Calculated properties

Within r²SCAN+SOC, the monoclinic Ca2LaCu4Ga2 (110) surface [C2/m] (7.8-Å-thick slab) is found to have a work function of 3.18 eV.
Within DFT (LDA), the (010) surface of InSbTe4 [C2/m] (8.6 Å film) is found to have a work function of 4.91 eV.